DFT results

hexagonal BN, Be-vacancy pair (Be_B–V_B), at the measured lattice, charge -1, spin 1/2, about C1 symmetry, nucleus: B with 3 N at 1.39 to 1.45 Å, 1.39 Å from the atom with the most spin | HSE06 hybrid DFT | ¹¹B nuclear quadrupole coupling eQV_zz/h 3.60 MHz | asymmetry of the EFG tensor 0.18 | net unpaired spin inside the atomic Voronoi polyhedron 0.006 electrons | PAW-sphere s spin population of the atom -0.002 electrons | p-projected spin magnetization within the atom's PAW sphere -0.005 electrons